| crystal | symmetry | method | plasma frequency [eV] | square root of the mean-square Fermi velocity [×10⁵ m/s] | interconnect figure of merit ρλ [×10⁻¹⁶ Ω m²] | minimum plasma frequency [eV] | largest intraband plasma frequency [eV] | ρ × λ (best axis) [×10⁻¹⁶ Ω m²] |
|---|---|---|---|---|---|---|---|---|
| Y₈RhIn₃ | P6₃mc | DFT (r2SCAN) | 0.33 | 1.55 | 792 | 0.29 | 0.35 | 754 |